{"formula": "(101) surface of α-cristobalite SiO2 with a single-silanol density of 4.9 nm⁻²", "case": "Si atom (in C3H9O4Si; bonded to 2 O and C, and to O of the surface) of the adsorbed product of the step O-SiMe2(OMe)* + O3 → O-SiMe(OMe)(OOOMe)* (earlier: SiMe2(OMe)2 binds at O-H and loses OMe as MeOH), at a coverage of 0.61/nm²", "xc": "PBEsol ΔSCF on r2SCAN+rVV10 geometries", "remark": "not checked against measurements; the product may have lower forms", "core-level Si 2p3/2 binding-energy shift (relative to Si bonded to 2 O and 2 C in gaseous SiMe2(OMe)2) [eV]": 1.20}
{"formula": "hydroxyl-covered wurtzite-type ZnO(0001) bearing 5.6 bridge-bonded OH groups per square nanometer", "case": "Si atom (bonded to N and 3 C) of intact adsorbed SiMe3(NMe2), at a coverage of 0.92/nm²", "xc": "PBEsol ΔSCF on r2SCAN+rVV10 geometries", "remark": "not checked against measurements; the slab has an unscreened polarization field; a bond of the surface opens", "core-level Si 2p3/2 binding-energy shift (relative to Si bonded to N and 3 C in gaseous SiMe3(NMe2)) [eV]": -1.05}
{"formula": "clean (111) facet of bixbyite-structured In2O3", "case": "Si atom (in H2ISi; bonded to 2 H and I, and to O of the surface) of reacted SiH2I2 (split into H2ISi (on O) and I (on In)), at a coverage of 0.56/nm²", "xc": "r2SCAN ΔSCF on r2SCAN+rVV10 geometries", "remark": "not checked against measurements; other products may be lower", "core-level Si 2p3/2 binding-energy shift (relative to Si bonded to 2 H and 2 I in gaseous SiH2I2) [eV]": -0.59, "initial-state part of the Si 2p3/2 shift (relative to Si bonded to 2 H and 2 I in gaseous SiH2I2) [eV]": 0.18, "final-state (screening) part of the Si 2p3/2 shift (relative to Si bonded to 2 H and 2 I in gaseous SiH2I2) [eV]": -0.77}
{"formula": "fluorinated monoclinic HfO2(001) surface with 7.6 bridging F atoms per nm²", "case": "Si atom (in C6H15O3Si; bonded to 3 O, and to O of the surface) of reacted Si(OEt)4 (split into C6H15O3Si (on Hf and O) and C2H5O (on Hf)), at a coverage of 0.95/nm²", "xc": "PBEsol ΔSCF on r2SCAN+rVV10 geometries", "remark": "not checked against measurements; one of several forms of this termination; the surface is metastable, as it has a lower form; other products may be lower", "core-level Si 2p3/2 binding-energy shift (relative to Si bonded to 4 O in gaseous Si(OEt)4) [eV]": 0.82}